* HfS$_{2}$Se$_{2}$V, freestanding sheet: LDA magnetic moment per atom 0.18 μB/atom